{"compound": "monoclinic VKTeO6", "space_group": "C2", "method": "r2SCAN, of the electrons alone, at long wavelengths", "refractive index (RI)": 2.103, "birefringence δ": 0.141}
{"compound": "cubic GaBeIr2", "space_group": "Fm-3m", "method": "DFT (PBE)", "calculated E_gap [eV]": 0.00}
{"compound": "NaGeTe", "space_group": "P4/nmm", "method": "r2SCAN, for the best-conducting or the mean polarisation", "energy ħω_pl of the lowest plasma resonance (highest-conductivity or mean polarisation) [eV]": 15.02}
{"compound": "orthorhombic WO3", "space_group": "Cmcm", "method": "r2SCAN+rVV10", "net spin moment [μ_B/atom]": 0.00}